According to B3LYP-D4/C-PCM with 12 explicit outer waters, the aqueous [Hf(CH4N2O)(OH)4(H2O)] complex (octahedral, singlet, ligand bound by 1 carbonyl O; ligand, in any protonation state: urea) has a mean bond length from Hf to the ligand's carbonyl O of 2.232 Å, a mean Hf–O(hydroxido) bond length of 2.055 Å, a mean Hf–O(water) bond distance of 2.341 Å, a number of H-bonds donated to outer-shell waters of 7 and a hydrogen-bond number NHB (donor: outer waters, acceptor: solute) of 6.